Calculated properties

compound & functional & remark & result \\
\hline
Ti5Si3 on Cd2SeTe(110) & r²SCAN with HSE06 band edges & this method failed a lab check: a barrier's change between two contacts on one III–V crystal; this method failed a lab check: a barrier's change between two nitrides or other such compounds on Si or Ge & electron Schottky barrier -0.38 eV; hole Schottky barrier 1.48 eV \\
amorphous Al$_{0.6}$Si$_{0.4}$O$_{1.7}$ in contact with 1L-MoTe$_2$ & dielectric-dependent PBE0 & a learned potential made the glass; this method failed its lab check & theoretical band gap of the dielectric 8.140 eV \\
amorphous Ta$_2$O$_5$ in contact with Ge & dielectric-dependent PBE0 & a learned potential made the glass; this method failed its lab check & theoretical band gap of the dielectric 5.679 eV \\
Nb (110) on a Nb$_2$O$_5$ (100) (B-type pentoxide structure) substrate & r²SCAN+rVV10 with HSE06 band edges & - & electron Schottky barrier 0.18 eV \\
BaMgF$_4$ (010) on Sr$_3$BiN (110) & r²SCAN+rVV10 with HSE06 band edges & - & valence-band offset (BaMgF$_4$ minus Sr$_3$BiN) -7.50 eV; conduction-band offset (BaMgF$_4$ minus Sr$_3$BiN) 1.24 eV \\
Pm-3m Ti3InN(110) on Fddd RuAl2(001) & r²SCAN+rVV10 & - & shortest interatomic distance across the interface 2.36 angstrom; interfacial dipole energy -1.05 eV \\
VRh$_3$/AlN (000-1) interface & r2SCAN meta-GGA & - & areal energy density of the interface 2.37 J m-2 \\
In$_2$S$_3$ (001) on Ba$_2$ZnBi$_2$ (011) & r²SCAN+rVV10 with HSE06 band edges & - & valence-band offset (In$_2$S$_3$ minus Ba$_2$ZnBi$_2$) -2.32 eV; conduction-band offset (In$_2$S$_3$ minus Ba$_2$ZnBi$_2$) -0.42 eV \\
Fm-3m YH2(110) on Pnnm FeAs2(010) & r²SCAN+rVV10 & this method failed a lab check: work of separation & separation work 1.83 J m-2 \\
CuSe$_2$ (010)/ScAl$_3$N$_4$ (010) [wurtzite (11-20)] stack & r²SCAN+rVV10 & this method failed a lab check: work of separation & separation work 0.77 J m-2 \\
Sc$_5$Si$_3$/GaN (000-1) interface & r²SCAN with HSE06 band edges & this method failed its lab check & electron Schottky barrier 0.93 eV; hole Schottky barrier 2.22 eV \\
PdGe on Si(110) & r²SCAN with HSE06 band edges & - & electron Schottky barrier 0.55 eV; hole Schottky barrier 0.56 eV \\